DFT results

We ran LAK on r2SCAN geometries on an In atom (neighbours O at 2.06, 2.09, 2.18, 2.20 and 2.23 Å; nearest metal Zn at 2.95 Å; 6.76 Å from the defect) at an O vacancy with one H 3.1 Å away (charge 0; as H on metal; the missing O was bonded to 1 In, 1 Ga and 1 Zn; the metals nearest to the vacant site are In at 1.7 Å, Zn at 2.2 Å, Zn at 3.2 Å, In at 3.4 Å and Ga at 3.4 Å) in InGaZnO4 in a low-density amorphous state at 4.75 g/cm³ (remark: not checked against measurements; a learned potential made the glass; the isotropic part lacks core polarization; this form is never the stable one in HSE06) and found that its ¹¹⁵In isotropic hyperfine coupling constant is 26.7 MHz, its principal hyperfine parameter A_ii of ¹¹⁵In (smallest in magnitude) is 26.5 MHz, its ¹¹⁵In hyperfine coupling tensor principal component (intermediate in magnitude) is 26.5 MHz and its principal ¹¹⁵In hyperfine coupling constant of greatest magnitude is 27.0 MHz.
We ran r²SCAN on an In atom (neighbours O at 2.09, 2.15, 2.17, 2.18, 2.20 and 2.30 Å; nearest metal In at 3.04 Å; 4.76 Å from the defect) at an O vacancy (charge +1; the missing O was bonded to 3 Ga; nearest metals Ga at 1.6 Å, Ga at 1.8 Å, Ga at 2.1 Å, In at 3.1 Å and Ga at 3.6 Å) in amorphous In-Ga oxide (In:Ga = 1:2) (remark: not checked against measurements; a learned potential made the glass; it may ionize in a larger cell; this method's Ga and In couplings were 30 to 70% too small in two measured radicals; the isotropic part lacks core polarization; this form is never the stable one in HSE06) and found that its ¹¹⁵In isotropic hyperfine coupling constant is 109 MHz, its principal hyperfine parameter A_ii of ¹¹⁵In (smallest in magnitude) is 107 MHz, its ¹¹⁵In hyperfine coupling tensor principal component (intermediate in magnitude) is 108 MHz and its principal ¹¹⁵In hyperfine coupling constant of greatest magnitude is 112 MHz.
We ran r²SCAN on an In atom (neighbours O at 2.08, 2.10 and 2.14 Å; nearest metal Zn at 2.96 Å; 3.41 Å from the defect) with the most spin in its sphere at an O vacancy holding one H (charge 0; as H on metal; the missing O was bonded to 4 Zn; nearest metals Zn at 1.8 Å, Zn at 2.2 Å, Zn at 2.8 Å, Zn at 2.9 Å and In at 3.4 Å) in amorphous In-Ga-Zn oxide (In:Ga:Zn = 1:3:6) (remark: not checked against measurements; a learned potential made the glass; it may ionize in a larger cell; this method's Ga and In couplings were 30 to 70% too small in two measured radicals; the isotropic part lacks core polarization; this form is never the stable one in HSE06) and found that its ¹¹⁵In isotropic hyperfine coupling constant is 6538 MHz, its principal hyperfine parameter A_ii of ¹¹⁵In (smallest in magnitude) is 6476 MHz, its ¹¹⁵In hyperfine coupling tensor principal component (intermediate in magnitude) is 6479 MHz and its principal ¹¹⁵In hyperfine coupling constant of greatest magnitude is 6657 MHz.